At the DFT (r2SCAN) level, hexagonal Co3Ge2Sn in P6/mmm shows an E_f of -0.06 eV/atom.